- perovskite TiYO₃ [Pnma, orthorhombic]: r²SCAN density 5.33 g/cm³, energy above competing phases 22 meV/atom, cohesive energy 7.00 eV/atom
- KNa₃WO₅ (potassium sodium tungsten oxide) [C2/m, monoclinic]: GGA-PBE density 4.04 g/cm³, energy above competing phases -17 meV/atom, cohesive energy 4.80 eV/atom
- Rh2O3 [R-3c]: r²SCAN density 7.97 g/cm³, energy above competing phases 7 meV/atom, cohesive energy 4.77 eV/atom; vs expt.: density 8.2 g/cm³ (rhombohedral)
- Mg-Tl compound Mg₅Tl [R32, rhombohedral]: r²SCAN density 3.97 g/cm³, energy above competing phases 17 meV/atom, cohesive energy 1.79 eV/atom, states at Fermi level 0.35 per eV per atom